First-principles data

Task: estimate the PBEsol with a finer k-mesh on r2SCAN+rVV10 geometries result for a shorted HfO2-based FeCAP (Pca21 phase, (001) orientation) with CoSi2(001) electrodes terminated by silicon (8 cation planes thick, fluorite-type CoSi2 strained to fit the film, abrupt single-domain model, polarization counted from cubic fluorite) (remark: the same calculation in r2SCAN+rVV10 missed its lab check; the electrode is strained by up to 5.6%; includes any change in the interface's bonding).
Answer: change in electron barrier height on polarisation reversal (pointing away from the electrode minus towards it) -0.01 eV

Task: estimate the LDA on r2SCAN+rVV10 geometries result for a shorted capacitor of polar (Pca21) Hf0.5Zr0.5O2 (111) between Ir(111) electrodes (6 cation planes thick, ordered alloy, fcc Ir strained to fit the film, abrupt single-domain model, polarization counted from cubic fluorite, with 1/2 O removed and 1/2 F added for each outermost cation at its top interface, at the bottom electrode) (remark: the same calculation in r2SCAN+rVV10 missed its lab check; includes any change in the interface's bonding).
Answer: change in electron barrier height on polarisation reversal (pointing away from the electrode minus towards it) -0.15 eV

Task: estimate the TASK on r2SCAN+rVV10 geometries result for a shorted Hf0.5Zr0.5O2-based FeCAP (Pca21 phase, (001) orientation) with CoSi2(001) electrodes terminated by silicon (8 cation planes thick, ordered alloy, fluorite-type CoSi2 strained to fit the film, abrupt single-domain model, polarization counted from cubic fluorite, with 1/2 H added for each outermost cation at its top interface, at the top electrode) (remark: the same calculation in r2SCAN+rVV10 missed its lab check; the electrode is strained by up to 5.1%; includes any change in the interface's bonding).
Answer: change in electron barrier height on polarisation reversal (pointing away from the electrode minus towards it) 0.51 eV

Q: What does TASK on r2SCAN+rVV10 geometries give for wurtzite AlN(0001) sandwiched between short-circuited Ru(0001) electrodes (8 cation planes thick, hcp Ru strained to fit the film, abrupt single-domain model, with 1/3 N added for each outermost cation at its top interface, at the bottom electrode) (remark: the same calculation in r2SCAN+rVV10 missed its lab check; includes any change in the interface's bonding)?
A: The change in electron barrier height on polarisation reversal (pointing away from the electrode minus towards it) is -0.08 eV.

Task: estimate the TASK on r2SCAN+rVV10 geometries result for the TiN/o-Hf0.5Zr0.5O2/TiN stack in short circuit ((001)-oriented Pca2_1 film, Ti-terminated (111) electrodes) (8 cation planes thick, ordered alloy, rock-salt TiN strained to fit the film, abrupt single-domain model, polarization counted from cubic fluorite, with 1/2 O removed and 1/2 N added for each outermost cation at its top interface, at the bottom electrode) (remark: the same calculation in r2SCAN+rVV10 missed its lab check; includes any change in the interface's bonding).
Answer: change in electron barrier height on polarisation reversal (pointing away from the electrode minus towards it) 0.68 eV

Q: What does PBEsol on r2SCAN+rVV10 geometries give for a wurtzite Al0.67Sc0.33N(0001) capacitor with short-circuited Mo(110) electrodes (8 cation planes thick, ordered alloy with zigzag chains of the rarer cation, bcc Mo strained to fit the film, abrupt single-domain model, with Ru in place of the metal of the electrode's first plane at its top interface, at the bottom electrode) (remark: the same calculation in r2SCAN+rVV10 missed its lab check; an electrode reconstructed; includes any change in the interface's bonding)?
A: The change in electron barrier height on polarisation reversal (pointing away from the electrode minus towards it) is -0.27 eV.

Task: estimate the PBEsol with a finer k-mesh on r2SCAN+rVV10 geometries result for the W/o-Hf0.5Zr0.5O2/W stack in short circuit ((001)-oriented Pca2_1 film, (110)-oriented metal) (8 cation planes thick, ordered alloy, bcc W strained to fit the film, single domain, polarization counted from cubic fluorite, with Ga in place of all the outermost cations and 1/2 O removed for each outermost cation at its top interface, at the bottom electrode) (remark: the same calculation in r2SCAN+rVV10 missed its lab check; an interface reacted; includes any change in the interface's bonding).
Answer: change in electron barrier height on polarisation reversal (pointing away from the electrode minus towards it) -0.42 eV

Task: estimate the RPBE on r2SCAN+rVV10 geometries result for a shorted capacitor of polar (Pca21) Hf0.5Zr0.5O2 (001) between Mo(110) electrodes (10 cation planes thick, ordered alloy, bcc Mo strained to fit the film, abrupt single-domain model, polarization counted from cubic fluorite) (remark: the same calculation in r2SCAN+rVV10 missed its lab check; includes any change in the interface's bonding).
Answer: change in electron barrier height on polarisation reversal (pointing away from the electrode minus towards it) 0.11 eV

Q: What does r2SCAN+rVV10 give for a shorted capacitor of polar (Pca21) ZrO2 (001) between Ti-ended TiN(111) electrodes (8 cation planes thick, rock-salt TiN strained to fit the film, abrupt single-domain model, polarization counted from cubic fluorite, with 1/2 F added for each outermost cation at its top interface, at the top electrode) (remark: this method missed its lab check; a band edge is near the Fermi level in r2SCAN+rVV10, so carriers may spill into the film; electrons in the film probably pin an interface's barrier; includes any change in the interface's bonding)?
A: The change in electron barrier height on polarisation reversal (pointing away from the electrode minus towards it) is -0.08 eV.

Task: estimate the PBEsol on r2SCAN+rVV10 geometries result for the Ru/o-ZrO2/Ru stack in short circuit ((111)-oriented Pca2_1 film, (0001)-oriented metal) (6 cation planes thick, hcp Ru strained to fit the film, abrupt single-domain model, polarization counted from cubic fluorite, with 1 O removed for each outermost cation at its top interface, at the bottom electrode) (remark: the same calculation in r2SCAN+rVV10 missed its lab check; includes any change in the interface's bonding).
Answer: change in electron barrier height on polarisation reversal (pointing away from the electrode minus towards it) -0.25 eV

Task: estimate the r2SCAN+rVV10 result for the Ru/o-HfO2/Ru stack in short circuit ((111)-oriented Pca2_1 film, (0001)-oriented metal) (6 cation planes thick, hcp Ru strained to fit the film, abrupt single-domain model, polarization counted from cubic fluorite, with 1/2 O added for each outermost cation at its top interface, at the top electrode) (remark: this method missed its lab check; includes any change in the interface's bonding).
Answer: change in electron barrier height on polarisation reversal (pointing away from the electrode minus towards it) -0.11 eV and λ_eff -0.015 angstrom

Q: What does RPBE on r2SCAN+rVV10 geometries give for the TiN/o-HfO2/TiN stack in short circuit ((001)-oriented Pca2_1 film, Ti-terminated (111) electrodes) (8 cation planes thick, rock-salt TiN strained to fit the film, abrupt single-domain model, polarization counted from cubic fluorite, with 1/2 O added and 1/2 H added for each outermost cation at its top interface, at the bottom electrode) (remark: the same calculation in r2SCAN+rVV10 missed its lab check; includes any change in the interface's bonding)?
A: The change in electron barrier height on polarisation reversal (pointing away from the electrode minus towards it) is -0.16 eV.